DFT results

Task: estimate the GGA-PBE result for low quartz (silica) (-2% biaxial strain in the (0001) plane).
Answer: energy relative to the unstrained cell 3.371 meV/atom and mean in-plane stress, positive in tension -1.695 GPa

Task: estimate the GFN1-xTB (tight binding) result for dhcp Pd [P63/mmc].
Answer: bulk modulus 148 GPa
Measurements on Pd (Fm-3m) find a bulk modulus of 182 GPa (293 K).

Q: What does GGA-PBE give for ordered ScSbSe0.5Te2.5 [Pm, No. 6]?
A: The volume is 31.7 Å³/atom.

Task: estimate the GGA-PBE result for Nb4Zr2C3N3 [P3m1, No. 156] (on the lattice of Ta2Nb4C3N3).
Answer: computed band gap 0.00 eV